Calculated properties

unsupported (010) nanosheet comprising 6 cationic layers of m-Hf0.5Zr0.5O2 (P21/c), Hf/Zr on alternate atomic planes, both surfaces substituted, each with 1 × (3 O → 2 N) per 27 Å² cell | r2SCAN+rVV10 (remark: not checked against measurements) | size of the in-plane polar shift between the cation and anion sublattices in the middle of the film: 0.026 Å | magnitude of the out-of-plane cation–anion polar displacement at the film center: 0.003 Å